Simulation summary

* monoclinic Hg₃Zn₃Te₄Se₂ (Cm): Stillinger-Weber (force field) bulk modulus 54 GPa
* tetragonal Zn₂SiGeAs₄ (I4̄): r2SCAN bulk modulus 73 GPa